First-principles data

PBEsol gives Ag<sub>2</sub>MgBr<sub>4</sub> [Fd-3m] a computed E<sub>g</sub> of 1.69 eV.
r2SCAN+U predicts that Ba<sub>2</sub>NiF<sub>6</sub> [I4/mmm] has a computed E<sub>g</sub> of 5.02 eV.